Task: estimate the HSE06 hybrid DFT result for interstitial H near the interface of SiO2 on the polar faces of 4H-SiC (4.1 Å into the amorphous SiO2 from interface 2, the C face, (000-1), of 4H-SiC against SiO2, bonded to 1 O at charge +1, bonded to 1 Si at charge -1) (remark: one site in one model; this method missed its lab check).
Answer: transition level above valence band of 4H-SiC (+1/-1) 2.63 eV, transition level below conduction band of 4H-SiC (+1/-1) 0.51 eV, transition level above valence band of amorphous SiO2 (+1/-1) 4.83 eV and transition level below conduction band of amorphous SiO2 (+1/-1) 2.65 eV